{"compound": "tetragonal LiMg4O12V3", "space_group": "I-42d, #122", "method": "DFT-r2SCAN", "bulk modulus [GPa]": 116}
{"compound": "CsVBr3", "space_group": "P63/mmc", "method": "r2SCAN+U+rVV10", "bulk modulus [GPa]": 20}
{"compound": "cubic AuGaTi6", "space_group": "Pm-3, #200", "method": "DFT-r2SCAN", "bulk modulus [GPa]": 131}
{"compound": "monoclinic MnO9V3", "space_group": "C2/c, #15", "method": "r2SCAN+U", "bulk modulus [GPa]": 41}